Calculated properties

MgCdZn2Te4 (space group No. 111) was studied in DFT (PBEsol), where its Debye temperature derived from elastic moduli equals 192.2 K.

tetragonal double perovskite Sr2GaSbO6 was studied in PBE0, where its computed lowest direct bandgap equals 3.958 eV.

WMo2Ni (space group I4/mmm) was studied in DFT (PBEsol), where its Debye temperature derived from elastic moduli equals 296.3 K.

Within hybrid DFT (HSE06), Nb4CN3 (space group No. 6) is found to have a computed band gap of 0.00 eV.

Within HSE03, CoWMo6 (space group No. 12) (remark: not the ground state) is found to have a density of states within about 0.4 eV of the Fermi energy of 0.505 states/eV per atom, a spin polarization ratio near the Fermi energy of 0.70 % and a maximum site-projected spin moment of 2.101 Bohr magnetons.

Mg4O3F2 (space group No. 12) was studied in DFT (PBEsol), where its computed lowest direct bandgap equals 4.408 eV.

Within MVS, KBO2 (space group No. 12) is found to have an electron band mass of 0.54 mₑ.

Within HSEsol, Rh2In2Sn (space group P-3m1) (+3% biaxial strain in the (0001) plane, other dimensions held) (remark: without LO-TO splitting) is found to have a maximum zone-center phonon frequency (no LO-TO splitting) of 190 cm⁻¹.

ZnCdGe2As4 (space group I-4) was studied in DFT (PBEsol), where its frequency of the lowest Γ-point optical mode (negative values denote imaginary frequencies) equals 52.07 cm⁻¹, its average lattice thermal conductivity at room temperature equals 9.001 W/(m·K), its κ_L (⊥ c, 300 K) equals 9.185 W/(m·K), its lattice thermal conductivity κ_L along c at room temperature equals 8.633 W/(m·K) and its Tr(κ_L)/3 at room temperature with zero isotopic mass variance equals 9.148 W/(m·K).

Nb2Mn3Si (space group No. 166) was studied in PBEsol+DMFT, where its largest long-lived d-shell local moment in the paramagnetic state equals 1.147 Bohr magnetons, its largest instantaneous d-shell moment m_inst equals 2.282 Bohr magnetons and its m*/m_band equals 2.361.

Within DFT (r2SCAN), In3GaP2Sb2 (space group Cm) (at 1 GPa) is found to have a cell volume per atom of 28.1 A^3/atom.

Within DFT (PBEsol), scheelite-type ScVO4 (space group No. 88) ((001)-plane biaxial strain: +1.5%, cell clamped out of plane) is found to have an ε_s of 26.5.